Simulation summary

When KTlSe (P3m1) is calculated with r2SCAN+rVV10, the computed lowest direct bandgap is 1.84 eV. When FePdO2 (R-3m) is calculated with r2SCAN+U, the largest atomic magnetic moment is 3.94 μ_B, the saturation magnetization is 0.00 T, the magnitude of the spin polarization at the Fermi level is 0.00 % and the E(lowest non-FM order) − E(FM) is -39 meV per magnetic atom. We ran r2SCAN on Ac2O3 (P-3m1) and found that its E_f is -3.61 eV/atom. We ran r2SCAN+U on Bi2NiO4 (P4/ncc) and found that its total magnetic moment per atom is 0.00 Bohr magnetons per atom. When the (001) surface of OF (C2) is calculated with r2SCAN+rVV10, the surface energy per unit area is 0.08 J m-2. We ran HSE06 on ZnBe4Te5 (R3m) and found that its computed lowest direct bandgap is 3.33 eV. We ran r2SCAN, from the optical spectrum on cubic perovskite CsAuBr3 and found that its intraband plasma frequency is 3.72 eV. We ran HSE06 on SnS2 (Fd-3m) and found that its volume is 23.6 Å3/atom.